We ran DFT (LDA) on a (100) slab of CsLi2Sb (#59) (4.8 Å thick film) and found that its electron affinity is 1.30 eV. When a (100) slab of In4GaAsSb4 (#119) (4.5 Å thick film) is calculated with vdW-DF-cx, the electron affinity is 3.81 eV. We ran HSE12 on a (0001) slab of Sr4HgPb2 (#166) (9.2 Å thick film) and found that its electron affinity is 2.15 eV. We ran SCAN+rVV10 on a (11-20) slab of LuTeH (#187) (3.9 Å thick film) and found that its electron affinity is 4.88 eV. When a (100) slab of Ca2Zr3O8 (#12) (15.7 Å thick film) is calculated with DFT (LDA), the electron affinity is 0.67 eV. We ran vdW-DF2 on a slab cut parallel to the (001) plane of RbAgS3 (about 10 Å thick, orientation given in the ordered crystal's axes, with tellurium in place of the outermost sulfur) and found that its electron affinity is 3.72 eV. We ran mBEEF on a (010) slab of KAuCl2 (#12) (14.8 Å thick film) and found that its electron affinity is 2.54 eV. When a (11-20) slab of Ca2SnTe3 (#164) (4.5 Å thick film) is calculated with HISS, the electron affinity is 2.52 eV. When a (010) slab of Tl2PdClBr3 (#38) (20.2 Å thick film) is calculated with DFT-HSE06, the electron affinity is 3.61 eV. We ran DFT-HSE06 on a (101) slab of Cu2ZrF8 (#97) (4.7 Å thick film) and found that its electron affinity is 4.66 eV. We ran rev-vdW-DF2 on a 2D sheet of HgBr2 (#164) (number of layers: 3) and found that its electron affinity is 5.49 eV. When a (100) slab of ordered Sn0.25Si0.75 (#59) (H-passivated thin film, t = 8.1 Å) is calculated with DFT-r2SCAN, the electron affinity is 3.38 eV. When a (11-20) slab of ordered Cd0.5Zn0.5Se (#160) (10.3 Å thick film) is calculated with DFT-PBEsol, the electron affinity is 4.26 eV. When a sheet of PdTeI2 (P21/m) (1 layer) is calculated with TM, the electron affinity is 5.29 eV. When a 2D sheet of HfSnSSe3 (#6) (number of layers: 3) is calculated with r2SCAN+rVV10, the electron affinity is 6.22 eV. When the (311) surface of CaF2 (Fm-3m) (9.8 Å film) is calculated with DFT (LDA), the electron affinity is 1.88 eV. When a 2D sheet of ordered SnS1.5Se0.5 is calculated with DFT-PBEsol, the electron affinity is 5.28 eV. We ran DFT-r2SCAN on a neutral Sn-on-Ge antisite (Sn_{Ge}) in a sheet of Ge2SnF8 (cell size N_atoms = 33) (remark: doubtful) and found that its electron affinity is 3.06 eV. When a (100) slab of MgAg2SiS4 (#121) (8.2 Å thick film) is calculated with DFT-r2SCAN, the electron affinity is 4.75 eV. When a 2D sheet of δ-GaSe (layer number N = 1) is calculated with PBEsol+D3(BJ), the electron affinity is 3.61 eV. As measured, GaSe (phase not stated) has an electron affinity of 3.35 eV. When the (100) surface of NdSF (P4/nmm) (9.7 Å film) is calculated with DFT-PBEsol, the electron affinity is 4.80 eV. We ran r2SCAN+rVV10 on the (010) surface of SrAgCrTe3 (P21/m) (8.4 Å film) and found that its electron affinity is 4.54 eV. We ran DFT-r2SCAN on the (11-20) surface of BaNiO3 (P63mc) (5.6 Å film) and found that its electron affinity is 3.24 eV. When a sheet of TiS2 is calculated with TASK, the electron affinity is 5.56 eV.